Computed values

At the HISS level, an O dangling bond (backed by two Hf) with F in place of the O near the interface of amorphous HfO2 on monolayer WS2 (1.2 Å into the amorphous HfO2 from interface 1) (remark: one site in one model; shallow levels aren't counted) shows a q (stable for all E_F in the 1L-WS2 gap) of 0.00 e.